| Crystal | Space group | System | experiment | Method | Remark | Theoretical band gap [eV] |
|---|---|---|---|---|---|---|
| Al1 In1 Se3 | Cc, no. 9 | - | - | DFT (PBEsol) | - | 1.1 |
| ferrous niobate | C2/m, no. 12 | (001) surface plane, 11.9 Å film | bulk FeNb2O6 (columbite, Pbcn): optical gap 2.08 eV (Fe2+ to Nb5+ charge-transfer transition) | HISS | - | 4.2 |
| Al4 As5 Ga1 In3 Sb3 | Pm, no. 6 | - | - | hybrid DFT (HSE06) | - | 1.0 |
| N2 Nb1 Sc1 | P63/mmc, no. 194 | (11-20) surface plane, 4.6 Å film | - | hybrid DFT (HSE06) | - | 0.0 |
| Ga1 In1 Te2 | I4/mcm, no. 140 | (101) surface plane, 7.8 Å film | - | HISS | - | 0.8 |
| Ba1 Ca2 Mg1 | P4/mmm, no. 123 | (110) surface plane, 11.1 Å film | - | hybrid DFT (HSE06) | - | 0.0 |
| Ca2 Sn1 Te3 | Immm, no. 71 | - | - | hybrid DFT (HSE06) | - | 1.6 |
| In1 Sr1 Zn2 | R3m, no. 160 | (11-20) surface plane, 4.4 Å film | - | r²SCAN+SOC | - | 0.0 |
| Al1 Co1 Mn1 | P4/nmm, no. 129 | - | - | hybrid DFT (HSE06) | doubtful: the cell isn't fully relaxed | 0.0 |
| Co3 Fe1 Pd3 | Imm2, no. 44 | (010) surface plane, 7.1 Å film | - | DFT (r2SCAN) | - | 0.0 |
| Ba1 P2 Zr1 | C2/m, no. 12 | - | - | DFT (PBEsol) | - | 0.0 |
| strontium nickelate | Pnma, no. 62 | (001) surface plane, 10.7 Å film | - | hybrid DFT (HSE06) | doubtful | 0.7 |
| epsilon-diindium trisulfide | - | (10-10) surface plane, 3.8 Å film | bulk In2S3 (β, I41/amd): band gap 2.1 eV (indirect) | sX-LDA | - | 2.5 |
| Li2ZrF6 | P-31m | (10-11) surface, 12.6 Å film | - | DFT (r2SCAN) | - | 7.0 |
| Mg2 S3 Se1 Zn2 | Amm2, no. 38 | - | - | rSCAN | - | 2.8 |
| Ag1 Pt1 | Pmmn, no. 59 | - | - | HSEsol+SOC | - | 0.0 |
| Mg3 S1 Se2 | Cc, no. 9 | (010) surface plane, 18.6 Å film | - | hybrid DFT (HSE06) | - | 3.8 |
| Mg2Ga | R32 | (10-10) surface, 4.6 Å film | - | HSE12 | - | 0.0 |
| Cd2 Se5 Zn3 | I-4m2, no. 119 | (100) surface plane, 4.1 Å film | - | hybrid DFT (HSE06) | - | 2.9 |
| Pd7 Ti1 | I4/mmm, no. 139 | (100) surface plane, 5.8 Å film | - | hybrid DFT (HSE06) | - | 0.0 |
| RuCoCu | - | (10-10) film, about 9 Å thick, with Pd for the outermost Cu | - | hybrid DFT (HSE06) | - | 0.0 |
| hexagonal hafnium diboride | - | (10-11) surface plane, 10.6 Å film | bulk HfB2 (P6/mmm): band gap 0 eV (a metal, no gap) | hybrid DFT (HSE06) | - | 0.0 |
| Ba3 Ir1 O6 | C2/m, no. 12 | (010) surface plane, 9.0 Å film | - | DFT (r2SCAN) | not the ground state; doubtful: the gap is so narrow that the bands may be crossed or inverted | 0.1 |
| Pb7 Se6 Te1 | C2/m, no. 12 | (100) surface plane, 13.6 Å film | - | hybrid DFT (HSE06) | - | 1.4 |
| F8 Ni2 Pt1 | - | (001) thin film, about 8 Å thick (on the ordered crystal's own axes), with Cl for the outermost F | - | DFT (PBEsol) | - | 0.4 |
| BaMgF4 | - | (010) film, about 7 Å thick | - | hybrid DFT (HSE06) | - | 8.7 |
| Al3 Ga2 N1 P4 | P1, no. 1 | - | - | PBE0 | - | 3.0 |
| In4GaAs2Sb3 | Imm2 | (100) surface, 8.9 Å film | - | hybrid DFT (HSE06) | - | 1.2 |
| Ba1 In1 Pd1 Sn2 | I4mm, no. 107 | (100) surface plane, 9.7 Å film | - | HISS | - | 0.0 |
| In2 Pd3 Zn1 | P4/mmm, no. 123 | (101) surface plane, 6.0 Å film | - | hybrid DFT (HSE06) | - | 0.0 |
| Mo1 Zr5 | P4/mmm, no. 123 | (110) surface plane, 9.3 Å film | - | DFT (PBEsol) | - | 0.0 |
| Mg3 Sn1 Zn2 | P4/mmm, no. 123 | (110) surface plane, 11.7 Å film | - | DFT (PBEsol) | - | 0.0 |